When Te₇S₂ (space group C2, monoclinic) (temperature: 300, bands: hse06, carriers: electrons, doping: 19) is calculated with strained cells' levels (r²SCAN, without spin-orbit coupling), the electron DP constant is 2.3 eV.
We ran strained cells' levels (r²SCAN, without spin-orbit coupling) on BeSnAsP (space group Cc, monoclinic) and found that its electron DP constant is 1.7 eV.